Simulation summary

RPBE//rev-vdW-DF2 predicts that the reaction CH3N(CH2)CH2* → CH2NCH2* + CH3* on Al/Cu-terminated η2-CuAl(001) (axes b < c < a) (remark: a stray imaginary mode, so a lower structure may lie near) has an activation barrier from the adsorbed reactant of 1.77 eV.

optB88-vdW//rev-vdW-DF2 predicts that Al(CH3)ClI* → Al(CH3)I* + Cl* on D0₂₃-ZrAl3(110), Al-terminated (remark: the same calculation in rev-vdW-DF2 missed its lab check) has an activation barrier from the adsorbed reactant of 0.11 eV and an energy of the transition state relative to the gas-phase reactant of -1.88 eV.

rev-vdW-DF2 predicts that CH3CH2CH2CH2* → CH3CH2CHCH2* + H* on Rh(100) (remark: this method missed its lab check) has an activation barrier from the adsorbed reactant of 0.15 eV.

rev-vdW-DF2 predicts that the reaction Ir(EtCp)(chd)* → Ir(EtCp)* + chd* on Ir(111) precovered with 5.0 O per nm² (1.61 nm² cell, chd: 1,3-cyclohexadiene) (remark: this method missed its lab check on clean surfaces' barriers; an adsorbed state may be short-lived; the path may rise further; only an estimate, as no saddle converged) has an activation barrier from the adsorbed reactant of 0.07 eV.

r2SCAN+rVV10//rev-vdW-DF2 predicts that the reaction Al(N(CH3)2)2(EtCp)* → Al(N(CH3)2)(EtCp)* + N(CH3)2* on Al/Ir-terminated IrAl(110) (remark: the same calculation in rev-vdW-DF2 missed its lab check; an adsorbate's ring lies on the surface, and has nearly left its metal) has an activation barrier from the adsorbed reactant of 1.15 eV.

optB88-vdW//rev-vdW-DF2 gives the reaction Si2Cl6* → SiCl2SiCl3* + Cl* on Co/Si-terminated CoSi(100) precovered with 20.5 Co per nm² (1.17 nm² cell) (remark: the same calculation in rev-vdW-DF2 missed its lab check on clean surfaces' barriers; it may split as it lands; further bonds break past the saddle) an activation barrier from the adsorbed reactant of 0.16 eV.

rev-vdW-DF2 gives the reaction MoO2Cl2* → MoOCl2* + O* on Mo(321) precovered with 7.2 Cl per nm² (1.11 nm² cell) (remark: this method missed its lab check on clean surfaces' barriers; the layer rearranges into a higher form than its reference, and a lower one may exist) an activation barrier from the adsorbed reactant of 0.50 eV, an energy of the transition state relative to the gas-phase reactant of -2.91 eV and an energy of the transition state less that on the clean surface, both relative to the gas of 2.98 eV.

rev-vdW-DF2 gives Si2H6* → 2 SiH3* on Br-precovered, Si-terminated Mo3Si(110) (7.4 Br nm⁻²) (surface cell area 1.35 nm²) (remark: this method missed its lab check on clean surfaces' barriers; the saddle has no imaginary mode on a rigid slab; the layer rearranges into a higher form than its reference, and a lower one may exist; the saddle is mainly another motion than the bond's breaking) an activation barrier from the adsorbed reactant of 3.16 eV and an energy of the transition state relative to the gas-phase reactant of 2.85 eV.

r2SCAN+rVV10//rev-vdW-DF2 gives CH3I* → CH3* + I* on Co/Si-terminated CoSi2(110) (remark: the same calculation in rev-vdW-DF2 missed its lab check) an activation barrier from the adsorbed reactant of 0.81 eV and an energy of the transition state relative to the gas-phase reactant of -0.08 eV.

rev-vdW-DF2 predicts that the reaction HfCpCl* → Hf(Cp)* + Cl* on Si-terminated HfSi(210) (axes b < c < a) (remark: this method missed its lab check) has an activation barrier from the adsorbed reactant of 1.25 eV.

r2SCAN+rVV10//rev-vdW-DF2 predicts that cleavage of SiH2Cl2* into SiH2Cl* and Cl* on NiSi(111) with Ni/Si termination and 1.9 preadsorbed EtCp per nm² (surface cell area 1.54 nm²) (remark: the same calculation in rev-vdW-DF2 missed its lab check on clean surfaces' barriers; an adsorbed state may be short-lived; only an estimate, as no saddle converged; the top lies below the separated reactants or products) has an activation barrier from the adsorbed reactant of -0.04 eV.

optB88-vdW//rev-vdW-DF2 predicts that the reaction H2* → 2 H* on Al-terminated θ-CuAl2(001) precovered with 4.8 N(CH3)2 per nm² (surface cell area 1.46 nm²) (remark: the same calculation in rev-vdW-DF2 missed its lab check on clean surfaces' barriers; the surface itself rearranges; the search may have missed a lower arrangement of the layer) has an activation barrier from the adsorbed reactant of 0.96 eV, a reverse activation barrier from the separately adsorbed products of 1.03 eV, an energy of the transition state relative to the gas-phase reactant of 0.89 eV and an energy of the transition state less that on the clean surface, both relative to the gas of 0.27 eV.

r2SCAN+rVV10//rev-vdW-DF2 predicts that the reaction Ru(chd)(CO)3* → Ru(chd)(CO)2* + CO* on Ru(10-15) precovered with 5.9 O per nm² (1.69 nm² cell, chd: 1,3-cyclohexadiene) (remark: the same calculation in rev-vdW-DF2 missed its lab check on clean surfaces' barriers; a ligand is bound by another atom than usual; the layer rearranges into a higher form than its reference, and a lower one may exist; an adsorbed state may be short-lived; the search may have missed a lower arrangement of the layer) has an activation barrier from the adsorbed reactant of 0.09 eV.

rev-vdW-DF2 gives the reaction Al(CH3CH(CH2)CH3)3* → Al(CH3CH(CH2)CH3)2* + CH3CH(CH2)CH3* on Al/Ni-terminated NiAl(110) precovered with 1.8 acac per nm² (1.64 nm² cell, acac: acetylacetonate) (remark: this method missed its lab check on clean surfaces' barriers) an activation barrier from the adsorbed reactant of 0.25 eV, an energy of the transition state relative to the gas-phase reactant of -0.92 eV and an energy of the transition state less that on the clean surface, both relative to the gas of 0.25 eV.

r2SCAN+rVV10//rev-vdW-DF2 predicts that WOCl4* dissociation to WOCl3* + Cl* on the (112) face of Si-terminated tetragonal WSi2 carrying 3.2 N(CH3)2 per nm² (surface cell area 1.24 nm²) (remark: the same calculation in rev-vdW-DF2 missed its lab check on clean surfaces' barriers; the layer rearranges into a higher form than its reference, and a lower one may exist) has an activation barrier from the adsorbed reactant of 1.03 eV.

RPBE//rev-vdW-DF2 gives the reaction Hf(CH3)(NH3)Cp2* → Hf(CH3)Cp2* + NH3* on Hf/N-terminated HfN(100) an activation barrier from the adsorbed reactant of 0.50 eV.

RPBE//rev-vdW-DF2 predicts that MoBr3(ads) → MoBr2(ads) + Br(ads) on Si-terminated Mo5Si3(110) has an activation barrier from the adsorbed reactant of 0.50 eV.

RPBE//rev-vdW-DF2 predicts that the reaction SiN(CH3)2* → N(CH3)2* + Si* on Mo/Si-terminated tetragonal MoSi2(110) has an activation barrier from the adsorbed reactant of 0.61 eV.

r2SCAN+rVV10//rev-vdW-DF2 gives H elimination from adsorbed Pt(CH2CHCH2)2 to adsorbed Pt(CH2CHCH2)(CH2CHCH) on Si-terminated PtSi(011) (lattice axes b < a < c) carrying 5.7 Cl/nm² (surface cell area 1.58 nm²) (remark: the same calculation in rev-vdW-DF2 missed its lab check on clean surfaces' barriers; the layer rearranges into a higher form than its reference, and a lower one may exist; the barrier may be too low, as DFT didn't follow the whole path) an activation barrier from the adsorbed reactant of 1.03 eV, an energy of the transition state relative to the gas-phase reactant of 0.20 eV and an energy of the transition state less that on the clean surface, both relative to the gas of 3.65 eV.

r2SCAN+rVV10//rev-vdW-DF2 predicts that F transfer from adsorbed TiF4 to the surface, leaving adsorbed TiF3, on Si-terminated C54-TiSi2(111) already bearing 3.7 N(CH3)2 per square nanometer (surface cell area 1.36 nm²) (remark: the same calculation in rev-vdW-DF2 missed its lab check on clean surfaces' barriers; the saddle has no imaginary mode on a rigid slab; the surface itself rearranges; the layer rearranges into a higher form than its reference, and a lower one may exist) has an activation barrier from the adsorbed reactant of 0.20 eV, an energy of the transition state relative to the gas-phase reactant of -0.19 eV and an energy of the transition state less that on the clean surface, both relative to the gas of -0.08 eV.

rev-vdW-DF2 gives the reaction ScI3* → ScI2* + I* on Al/Sc-terminated Al3Sc(111) precovered with 3.4 CH3CH(CH2)CH3 per nm² (1.16 nm² cell) (remark: this method missed its lab check on clean surfaces' barriers; the layer rearranges into a higher form than its reference, and a lower one may exist; the barrier may be too high, as the path starts above the reactants' lowest state; the saddle has no imaginary mode on a rigid slab) an activation barrier from the adsorbed reactant of 0.36 eV.

optB88-vdW//rev-vdW-DF2 gives the reaction SiH2I2* → SiH2I* + I* on Ni-terminated δ-Ni2Si(100) (axes b < a < c) precovered with 13.4 Si per nm² (1.05 nm² cell) (remark: the same calculation in rev-vdW-DF2 missed its lab check on clean surfaces' barriers; the surface itself rearranges; the saddle is mainly another motion than the bond's breaking) an activation barrier from the adsorbed reactant of 0.34 eV, a reverse activation barrier from the separately adsorbed products of 1.82 eV and an energy of the transition state relative to the gas-phase reactant of -0.39 eV.

r2SCAN+rVV10//rev-vdW-DF2 gives the reaction Al(Me-amd)Cl2* → Al(Me-amd)Cl* + Cl* on Al-terminated Ni2Al3(10-11) (Me-amd: N,N'-dimethylacetamidinate) (remark: the same calculation in rev-vdW-DF2 missed its lab check; the barrier may be far too high, as the path may not begin at the reactant's lowest pose) an activation barrier from the adsorbed reactant of 0.69 eV and an energy of the transition state relative to the gas-phase reactant of -2.19 eV.

r2SCAN+rVV10//rev-vdW-DF2 gives the reaction Ti(N(CH3)2)2Cl2* → Ti(N(CH3)2)Cl2* + N(CH3)2* on Al-terminated γ-TiAl(110) precovered with 7.3 Cl per nm² (1.37 nm² cell) (remark: the same calculation in rev-vdW-DF2 missed its lab check on clean surfaces' barriers; the surface itself rearranges; the layer rearranges into a lower form than its reference; the layer has a lower arrangement that the search missed; counts from the reactant's rearranged layer; the top may be too high, as its layer is in a higher form than the reactant's; the search may have missed a lower arrangement of the layer; may include a further rebuilding of the surface; the layer is metastable; the slab's lower magnetic state isn't used) an activation barrier from the adsorbed reactant of 0.84 eV.